Calculations on Na1 Sb1 Se2 [R$\bar{3}$m] with r²SCAN+rVV10 yield a conduction-band density of states effective mass of 0.26 m0, a minimum directional electron effective mass of 0.15 m0, a largest principal value of the conduction-band effective mass tensor of 0.99 m0, an interband spacing to the next-higher band at the electron band edge of 1.23 eV, a DOS effective mass m$_{d}$* for holes of 5.13 m0 and a smallest principal effective mass of holes of 0.66 m0.
Calculations on a (110) slab of Ca1 Pt1 Si1 [P2$_{1}$3] with r2SCAN yield a work function φ of 2.92 eV.
With r2SCAN, we obtain for Al1 Au2 Zr1 [Fm$\bar{3}$m] a calculated density of 11.78 g cm⁻³, a formation energy ΔE$_{cp}$ relative to the most competing phases of 39 meV atom⁻¹, an energy of cohesion of 4.61 eV/atom and a D(E$_{F}$) of 0.30 per eV per atom.
With r2SCAN, we obtain for Pt1 Si1 Y1 [Pnma] a net spin moment of 0.00 μ_B/atom.
With r2SCAN, we obtain for a (111) slab of Pt2 Si2 Sm1 [P4/nmm] a work function φ of 4.18 eV.
Calculations on hexagonal LiZnSb with Boltzmann equation in r²SCAN yield a Tr(κ$_{L}$)/3 (r2SCAN, T = 300 K) of 2.1 W/(m K), a κ$_{ph}$ anisotropy ratio (max/min, 300 K, r2SCAN-BTE) of 1.19, a lattice contribution to the thermal conductivity along the least conducting axis at room temperature, calculated by solving the BTE with the r²SCAN functional of 1.97 W/(m K) and an average relative linewidth ⟨Γ/ω⟩ at room temperature from the r2SCAN phonon Boltzmann equation of 6.3 %.
With PBEsol, quasi-harmonic to first order, we obtain for CeRuC2 [Cmcm] a PBEsol mean coefficient of linear thermal expansion (CLTE) between 300 and 1000 K of 7.5 ppm/°C, an average linear thermal expansion coefficient at room temperature (PBEsol) of 6.3 ppm/°C, a PBEsol Grüneisen parameter γ at room temperature of 1.34 and a (∂P/∂T)_V at room temperature from PBEsol of 3.35 MPa/K.
Calculations on C2 Na2 O6 Zn1 [R$\bar{3}$] with HSE06 yield a calculated bandgap energy of 5.74 eV.